First-principles data

* aqueous cleavage of the Si-O bond of Si(CH3)-O at a corner of the cage Si4O6, whose other corners bear H (a cluster model of a low-k organosilicate) by HF with H3O⁺, explicit solvation by 3 extra waters, 1 molar etchant in preassociated form, associative channel: ωB97M-V/C-PCM//B3LYP-D4 (remark: this method missed its lab check) ΔG(separated reactants → reactant complex) at 25 °C 38.4 kJ/mol, free energy of the adduct intermediate relative to the isolated reactants at 25 °C 84.5 kJ/mol, free energy of the second transition state (Si–O bond breaking and 2 hydrogen transfers) with respect to the isolated reactants at 25 °C 92.8 kJ/mol, Gibbs free energy of the product complex relative to the separated reactants at 25 °C -50.5 kJ/mol
* a-SiO₂ (4.1 OH/nm²), reaction O-H* + Ru(EtCp)2 → O-Ru(EtCp)* + EtCpH (Ru(EtCp)2 = bis(ethylcyclopentadienyl)ruthenium) at a full inhibitor layer of benzotriazole (bound by benzotriazole + OH* → C6H4N3* + H2O; 2.1 per nm²), less one molecule per cell,, lateral cell area 1.45 nm², under 10 Pa of gas: transition-state theory on HSE06-D3(BJ)//r2SCAN+rVV10 (remark: not checked against measurements; one patch of a glass that a learned potential made; the reference layer relaxed to a lower form; the slab has a lower form; with estimated vibrations) Ea(from adsorbed state, 250 °C) in the Arrhenius rate law 1.74 eV, decadic logarithm of the rate coefficient in s⁻¹ for reaction out of the adsorbed state at 250 °C -3.1, log10 of the rate constant of the reverse reaction in s⁻¹ at 250 °C 8.3, EA (Arrhenius) for volatile product desorption at 250 °C 1.20 eV, lg(k_des/s⁻¹) for gaseous product desorption, T = 250 °C 3.5, log10 of the forward turnover frequency in s⁻¹ at 250 °C, neglecting the reverse reaction -9.3
* a-In–Ga–Zn–O with cation ratio In:Ga:Zn = 1:4:1, O atom (bonded to 2 Ga and 1 Zn; 3.36 Å from the defect) at an O vacancy (charge 0; the missing O was bonded to 1 In and 1 Ga; nearest metals Ga at 1.6 Å, In at 1.7 Å, Ga at 2.8 Å, Zn at 3.0 Å and Ga at 3.7 Å): r2SCAN (remark: not checked against measurements; a learned potential made the glass; with the core hole its sign may differ) O 1s binding energy shift without final-state effects, relative to the O average in the defect-free film 0.04 eV, ΔEB(O 1s, initial state) with respect to the same site in the defect-free cell -0.17 eV
* Cu2O(100) with 5.6 bridging OH per nm² (a model of copper's native oxide), HfCl4 adsorbed, 1.43 nm² cell: transition-state theory on rev-vdW-DF2//r2SCAN+rVV10 (remark: not checked against measurements) Arrhenius activation energy of molecular desorption at 250 °C 1.24 eV, lg(k_des/s⁻¹), molecular desorption, T = 150 °C 2.3, lg(k_des/s⁻¹), molecular desorption, T = 250 °C 5.2, lg(k_des/s⁻¹), molecular desorption, T = 350 °C 7.1, lg(k_des/s⁻¹), molecular desorption, T = 450 °C 8.5